Calculated properties

According to DFT-r2SCAN, Th3MnSi5 (Fdd2, No. 43) has a calculated band gap of 0.00 eV. At the r2SCAN+rVV10 level, Cd4(BH4)I7 (P3m1, No. 156) shows a net moment of 0.00 μB/atom. According to r2SCAN+rVV10, Ca3LaSb3 (R-3, No. 148) has a net moment of 0.00 μB/atom. At the DFT-r2SCAN level, the (001) surface of Mo13C10 (Immm) (slab: large) shows an adsorption energy of H by r2SCAN of 0.11 eV, an adsorption energy of CO by r2SCAN of -0.94 eV and an adsorption energy of H less that of CO by r2SCAN of 1.05 eV. At the r2SCAN+D4 level, LaSb3S6 (P2_1/m, No. 11) shows a bulk modulus of 31 GPa. According to the study of a defect (r2SCAN, against HSE06's band edges, with one trapped carrier's self-interaction removed), Ag on Cd's site in wurtzite CdSe (P63mc) has a defect's formation energy in mid-gap, under the growth that favours it of 0.62 eV. According to r2SCAN+rVV10, a SrHfSiO5(100) slab (C2/c, No. 15) has a surface energy of 0.89 J/m2. At the DFT-r2SCAN level, ScTaC (F-43m, No. 216) shows a shear modulus of 72.3 GPa and a Young's modulus of 185 GPa. At the DFT-r2SCAN level, Ba3Al4Sb2Si4O22 (P-3, No. 147) shows a net moment of 0.00 μB/atom. According to DFT-r2SCAN, a CsSrRu4As4(001) slab (P4/mmm, No. 123) has a work function of 0.81 eV. According to r2SCAN-L, Mg4Ta6Mo6Ge2C9 (C2/m) has a volume of 13.6 Å³/atom. According to r2SCAN+rVV10, orthorhombic palladium diselenide has a bulk modulus of 45 GPa. At the r2SCAN+U+rVV10 level, copper nitrate (Cu(NO3)2) (Pbca, No. 61) shows a shear modulus of 14 GPa and a Young's modulus of 38 GPa. According to r2SCAN+U+rVV10, a Cs2Cu3O4(100) slab (C2/m, No. 12) has a surface energy of 0.22 J/m2. According to DFT-r2SCAN, MgTi36InSi16N18 (Amm2, No. 38) has a shear modulus of 122 GPa and a Young's modulus of 301 GPa. At the DFT-r2SCAN level, Zr3Ti3W4Te3Se13S4 (P3) shows an energy of formation of -1.05 eV/atom. At the DFT-r2SCAN level, Pt3CuAg2 (P-31m, No. 162) shows a net moment of 0.00 μB/atom. At the DFT-HSE06 level, CuAlSnGeN4 (I-4, No. 82) shows a calculated least direct gap of 1.68 eV and a calculated band gap with spin-orbit coupling of 1.36 eV. At the DFT-r2SCAN level, a MoTe(13-40) slab (P6_3/m, No. 176) shows a surface energy of 0.05 J/m2. At the DFT-HSE06 level, La3VO6 (Cmc2_1, No. 36) shows a volume of 15.9 Å³/atom. At the DFT-PBEsol level, Pd5Be4Se (I4/mmm, No. 139) shows a density of 8.52 g/cm³ and a states at Fermi level of 0.37 per eV per atom. According to r2SCAN+rVV10, BiScSnO6 (P4_2nm, No. 102) has a net moment of 0.00 μB/atom. According to DFT-r2SCAN, MgZnAl2As2Te2 (P-42_1m, No. 113) has a shear modulus of 26 GPa and a Young's modulus of 68 GPa. According to DFT-r2SCAN, Gd3GeO5N (Cmc2_1, No. 36) has an energy of formation of -2.93 eV/atom.